Calculated properties

Compound	Symmetry	System	Functional	Remark	Calculated E_g [eV]
AgAlZr	-	film, in (001) orientation,, ~11 Å thick, indexed on the ordered crystal's axes, outermost Ag replaced by Au	DFT-PBEsol	-	0.00
hexagonal CuPt₂(0001) surface	P6₃/mmc, hexagonal	slab thickness = 19.7 Å	DFT-r2SCAN	-	0.00
monoclinic KO₃Ru(010) surface	P2₁/c, monoclinic	slab thickness = 8.2 Å	PBEsol+DMFT	-	0.31
monoclinic S₃Se₄TeTi₂Zr₂	Pm, monoclinic	-	rev-vdW-DF2	-	0.00
orthorhombic Cd₃Mg₂Se₂Te₃(100) surface	Imm2, orthorhombic	slab thickness = 8.9 Å	HISS	doubtful: the cells may differ in a second way, such as a distortion that only some of them made, so their differences needn't come from the stated change	2.66
rhombohedral BaCuIrNi(112̄0) surface	R3m, rhombohedral	slab thickness = 4.2 Å	DFT-HSE06	-	0.00
tetragonal AcCdOP	P4/nmm, tetragonal	-	DFT-r2SCAN	-	1.62
MgYAu4Zn2	-	(11-20) film, about 9 Å thick, with Ag for the outermost Au	HISS	-	0.00
tetragonal Al₄CoIr₅(110) surface	P4/mmm, tetragonal	slab thickness = 6.3 Å	HISS	-	0.00
tetragonal NiTa₈	I4/mmm, tetragonal	-	optPBE-vdW	-	0.00
rhombohedral As₂K₄Pd	R3̄m, rhombohedral	-	BLYP	-	0.00
monoclinic Ge₂Si₂Y₃(001) surface	C2/m, monoclinic	slab thickness = 20.0 Å	DFT-HSE06	-	0.00
YGe3	Cmcm	(110) surface, 11.8 Å film	HISS	-	0.00
Cd3Hg2SeTe4	Cm	-	PBEsol+D3(BJ)	-	0.00
orthorhombic Al₄CuNi₂(010) surface	Amm2, orthorhombic	slab thickness = 4.1 Å	DFT-HSE06	-	0.00
rhombohedral CY₃(112̄0) surface	R3̄m, rhombohedral	slab thickness = 7.1 Å	DFT-PBEsol	-	0.00